First-principles data

Crystal	System	Method	Remark	Result
Ru(0001) (clean)	band of the rock of CH3 bonded to N (mixed with the antisymmetric N-C stretch of CH3 bonded to N; the 2nd highest in wavenumber of 4 such; 13 modes per cell) at the reacting site after the step Hf(NMe2)4 → Hf(NMe2)3* + NMe2*, slab model with a cell area of 1.0 nm²	r2SCAN+rVV10	such values missed their lab check in r2SCAN+rVV10; the product may have lower forms	lowest harmonic normal-mode frequency within the band 1046 cm^-1; maximum harmonic wavenumber among the band's modes 1145 cm^-1
SiHI3 adsorbed on Si-terminated tetragonal MoSi2(112)	-	r2SCAN+rVV10//rev-vdW-DF2	the same calculation in rev-vdW-DF2 missed its lab check; a pose with a barely broken bond is lower; some starts fell apart, so it may be short-lived	adsorption energy E_ads (negative = bound) -0.77 eV; formation energy w.r.t. HI(g) + SiH4(g) + H2(g) -2.88 eV
amorphous In-Zn oxide (In:Zn = 1:1)	O atom (bonded to 2 In and 2 Zn; 3.40 Å from the defect) at interstitial H (charge -1; as a hydroxyl; nearest metals In at 2.7 Å, In at 2.7 Å, In at 2.9 Å, In at 3.1 Å and Zn at 3.1 Å)	r²SCAN	such values missed their lab check; a learned potential made the glass; it may ionize in a larger cell; metals trap two of the electrons, and in HSE06 such forms are almost never as stable as charge +1; includes a lasting rearrangement of the glass	oxygen-17 quadrupolar coupling C_Q -2.28 MHz; asymmetry ηQ of the quadrupole coupling tensor 0.81
(Ca, Si)-codoped w-AlN with Ca on 25% and Si on 25% of cation sites	zero external stress, random alloy modelled by one Al24Ca12Si12N48 SQS	r²SCAN	the same calculation in r2SCAN+rVV10 missed its lab check; functionals disagree widely	squared thickness-mode coupling factor k_t² 1.7 %